Simulation summary

Within DFT-r2SCAN, a neutral Cu vacancy in YCuO<sub>3</sub> (space group Pbcm) (Cu-rich) is found to have a defect formation enthalpy ΔH<sub>f</sub> of 4.07 eV.